DFT results

compound; space group; case; method; remark; result
amorphous 3:1:2 indium-gallium-zinc oxide; -; "Ga atom (neighbours O at 1.82, 1.87, 1.90, 2.01 and 2.12 Å; nearest metal Zn at 2.84 Å), quenched sample no. 1, free of defects"; r²SCAN ΔSCF; "not checked against measurements; a learned potential made the glass"; Ga 2p BE shift vs. mean Ga BE of the defect-free film 0.03 eV
amorphous 2:1:1 indium-gallium-zinc oxide; -; "Ga atom (neighbours O at 1.83, 1.84 and 1.90 Å; H at 1.64 Å; nearest metal Zn at 2.84 Å; 1.64 Å from the defect) at an O vacancy holding two H (charge +2; as one H on metal and a hydroxyl; the missing O was bonded to 2 Ga and 1 Zn; nearest metals Ga at 1.8 Å, Ga at 1.9 Å, Zn at 2.1 Å, Ga at 2.5 Å and Ga at 3.7 Å)"; r²SCAN ΔSCF; "not checked against measurements; a learned potential made the glass; without the cell's charged background, about 0.2 eV higher per unit of positive charge"; Ga 2p BE shift vs. mean Ga BE of the defect-free film 0.35 eV
amorphous Al2O3 on the (-201) surface of β-Ga2O3; -; "Ga atom (bonded to 4 O at 1.83 to 1.92 Å; 0.4 Å into the β-Ga2O3 from the interface) in a stack"; PBEsol ΔSCF on HSE06 geometries; "atoms' shifts narrowly missed their lab check; one small model of the interface; the glass has partly ordered"; "ΔEB(Ga 2p) relative to the average inside β-Ga2O3 0.22 eV; initial-state part of the Ga 2p shift (relative to the mean line inside the β-Ga2O3) 0.25 eV; final-state (screening) part of the Ga 2p shift (relative to the mean line inside the β-Ga2O3) -0.03 eV"
low-density non-crystalline InGaZnO4 (mass density 5.53 g/cm³); -; "Ga atom (neighbours O at 1.82, 1.83, 1.83 and 1.86 Å; nearest metal Zn at 3.08 Å), quenched sample no. 3, free of defects"; LAK ΔSCF on r²SCAN geometries; "not checked against measurements; a learned potential made the glass"; Ga 2p BE shift vs. mean Ga BE of the defect-free film -0.34 eV
amorphous 1:3:2 indium-gallium-zinc oxide; -; "Ga atom (with a share of the trapped electrons; neighbours O at 1.90, 1.91 and 1.96 Å; nearest metal Zn at 2.43 Å; 1.75 Å from the defect) at an O vacancy holding one H (charge -1; as H on metal; the missing O was bonded to 2 Ga and 1 Zn; nearest metals Zn at 1.2 Å, Ga at 1.8 Å, Ga at 2.2 Å, Zn at 3.1 Å and Zn at 3.6 Å)"; LAK ΔSCF on r²SCAN geometries; "not checked against measurements; a learned potential made the glass; metals trap two of the electrons, and in HSE06 such forms are almost never as stable as charge +1; includes a lasting rearrangement of the glass; without the cell's charged background, about 0.2 eV higher per unit of positive charge"; Ga 2p BE shift vs. mean Ga BE of the defect-free film -0.45 eV
amorphous In-Ga-Zn oxide (In:Ga:Zn = 1:1:4); -; "Ga atom (neighbours O at 1.83, 1.86, 1.87 and 1.90 Å; nearest metal In at 3.08 Å; 2.41 Å from the defect) at interstitial H (charge +1; as a hydroxyl; nearest metals Ga at 2.4 Å, Zn at 2.6 Å, In at 2.6 Å, Ga at 3.1 Å and Ga at 3.5 Å)"; LAK ΔSCF on r²SCAN geometries; "not checked against measurements; a learned potential made the glass; without the cell's charged background, about 0.2 eV higher per unit of positive charge"; Ga 2p BE shift vs. mean Ga BE of the defect-free film 0.61 eV
amorphous 2:1:2 indium-gallium-zinc oxide; -; "Ga atom (neighbours O at 1.84, 1.88, 1.95, 1.97 and 2.09 Å; nearest metal Zn at 2.96 Å), quenched sample no. 4, free of defects"; r²SCAN ΔSCF; "not checked against measurements; a learned potential made the glass"; Ga 2p BE shift vs. mean Ga BE of the defect-free film -0.11 eV
HfZrO4; Pc, #7; pair made of a missing O atom and a substitutional Ga impurity at the Hf site, polar orthorhombic phase, Hf and Zr in alternate (001) planes, charge +1, on the O site with 2 Hf at 2.04 to 2.14 Å and 1 Zr at 2.17 Å, atom: Ga with 6 O at 1.89 to 2.46 Å, part of the defect; HSE06 ΔSCF on r²SCAN geometries; such values missed their lab check, which had only other elements; Ga 2p XPS chemical shift vs. Ga on the Hf site (q = -1) 0.27 eV
glassy Ga2O3; -; "Ga atom (neighbours O at 1.79, 1.85, 1.90 and 1.93 Å; nearest metal Ga at 2.71 Å; 3.42 Å from the defect) at an O vacancy (charge +2; the missing O was bonded to 3 Ga; nearest metals Ga at 1.8 Å, Ga at 2.2 Å, Ga at 2.4 Å, Ga at 2.4 Å and Ga at 3.2 Å)"; r²SCAN ΔSCF; "not checked against measurements; a learned potential made the glass; includes a lasting rearrangement of the glass; without the cell's charged background, about 0.2 eV higher per unit of positive charge"; Ga 2p BE shift vs. mean Ga BE of the defect-free film 0.39 eV
Al2O3 on the As-terminated In0.5Ga0.5As(001) surface; -; "Ga atom (bonded to 1 O at 1.93 Å and 3 As at 2.43 to 2.61 Å; bonded to the added O; 2.1 Å into the In0.5Ga0.5As from the interface) at O on As's site with added H (charge +2; 3.0 Å into the In0.5Ga0.5As from the interface) in a stack"; r²SCAN ΔSCF on HSE06 geometries; "atoms' shifts narrowly missed their lab check; one small model of the interface; the alloy is an ordered stand-in; a final state kept from drawing electrons into an empty level"; XPS binding-energy shift of Ga 2p from the same atom's defect-free value 0.62 eV
Al2O3-covered GaN(0001); -; "Ga atom (bonded to 1 O at 1.90 Å and 3 N at 1.94 to 1.95 Å; 0.9 Å into the GaN from the interface at the Ga face (0001) of GaN) in a stack"; r²SCAN ΔSCF on HSE06 geometries; "atoms' shifts narrowly missed their lab check; one small model of the interface; the glass has partly ordered"; Ga 2p XPS peak shift toward higher binding energy from the average position inside the GaN 0.19 eV
amorphous 4:2:3 indium-gallium-zinc oxide; -; "Ga atom (with a share of the trapped electrons; neighbours O at 1.88, 1.89 and 1.95 Å; nearest metal Ga at 2.77 Å; 1.53 Å from the defect) at an O vacancy (charge 0; the missing O was bonded to 2 In and 2 Ga; nearest metals Ga at 1.5 Å, Ga at 1.9 Å, In at 2.4 Å, In at 2.5 Å and Zn at 3.5 Å)"; r²SCAN ΔSCF; "not checked against measurements; a learned potential made the glass; it may ionize in a larger cell"; Ga 2p BE shift vs. mean Ga BE of the defect-free film -0.57 eV
zinc-blende GaAs; F-43m; C on As's site, charge -1, atom: Ga with 1 C at 2.05 Å and 3 As at 2.52 Å, 2.0 Å from the defect; r²SCAN ΔSCF; "such values missed their lab check, which had only other elements; one k-point can split like atoms by about 0.3 eV"; "ΔEB(Ga 2p) relative to the perfect crystal -0.32 eV; Ga 2p BE shift due to initial-state effects, relative to the perfect lattice -0.40 eV; screening contribution to the Ga 2p binding-energy shift with respect to the pristine crystal 0.08 eV"
amorphous In-Ga-Zn oxide (In:Ga:Zn = 1:2:1); -; "Ga atom (neighbours O at 1.84, 1.84 and 1.86 Å; H at 1.66 Å; nearest metal In at 3.01 Å; 1.66 Å from the defect) at an O vacancy holding one H (charge +1; as H on metal; the missing O was bonded to 1 In, 1 Ga and 1 Zn; nearest metals Ga at 1.8 Å, In at 2.1 Å, Zn at 2.5 Å, Ga at 2.8 Å and Zn at 3.4 Å)"; HSE06 ΔSCF on r²SCAN geometries; "not checked against measurements; a learned potential made the glass; without the cell's charged background, about 0.2 eV higher per unit of positive charge"; Ga 2p BE shift vs. mean Ga BE of the defect-free film 0.08 eV
amorphous 5:1:3 indium-gallium-zinc oxide; -; "Ga atom (neighbours O at 1.81, 1.83, 1.83 and 1.92 Å; nearest metal Zn at 3.24 Å; 2.41 Å from the defect) at interstitial H (charge +1; as a hydroxyl; nearest metals Zn at 2.2 Å, Ga at 2.4 Å, In at 2.5 Å, In at 2.8 Å and In at 2.9 Å)"; r²SCAN ΔSCF; "not checked against measurements; a learned potential made the glass; without the cell's charged background, about 0.2 eV higher per unit of positive charge"; Ga 2p BE shift vs. mean Ga BE of the defect-free film -0.08 eV
amorphous oxide of In and Ga in the atomic ratio 3:1; -; "Ga atom (neighbours O at 1.80, 1.83 and 1.85 Å; H at 1.69 Å; nearest metal Ga at 3.11 Å; 1.69 Å from the defect) at an O vacancy holding one H (charge +1; as H on metal; the missing O was bonded to 2 In and 2 Ga; nearest metals Ga at 2.0 Å, In at 2.1 Å, Ga at 2.3 Å, In at 2.7 Å and Ga at 3.3 Å)"; HSE06 ΔSCF on r²SCAN geometries; "not checked against measurements; a learned potential made the glass; without the cell's charged background, about 0.2 eV higher per unit of positive charge"; Ga 2p BE shift vs. mean Ga BE of the defect-free film -0.08 eV